Simulation summary

substitutional Si on the Al site at the Σ7(321)[-111] symmetric tilt grain boundary in CsCl-type NiAl (1.09 solute atoms per nm²) was studied in GGA-PBEsol (remark: not checked against measurements), where its segregation energy from the same sort of site in bulk NiAl (negative if bound) (most stable site) equals -0.49 eV.